First-principles data

## alpha-quartz silicon(IV) oxide, C incorporated on the Si sublattice complexed with S incorporated on the O sublattice (C_{Si}–S_{O}), charge 0, atom: Si with 3 O at 1.61 to 1.62 Å and 1 S at 2.09 Å, 2.1 Å from the defect
r²SCAN ΔSCF results
remark: such values missed their lab check; the frozen core may make Si's shifts 10 to 20% too large
Si 2p binding energy shift with respect to the pristine bulk: -0.38 eV
initial-state contribution to the Si 2p core-level shift relative to the perfect crystal: 0.07 eV
core-hole screening component of the silicon 2p XPS chemical shift vs. the defect-free crystal: -0.45 eV

## SiO2 on (11-20)-oriented SiC (4H polytype), Si atom (bonded to 3 C at 1.86 to 1.99 Å; 1.8 Å from the defect's centre; 2.4 Å into the 4H-SiC from the interface) at a C vacancy (charge 0; 3.8 Å into the 4H-SiC from the interface) in a stack
r²SCAN ΔSCF on HSE06 geometries results
remark: atoms' shifts narrowly missed their lab check; one small model of the interface; the frozen core made Si's shifts 12% too large in test molecules
defect-induced shift in the Si 2p binding energy of the same atom: -0.49 eV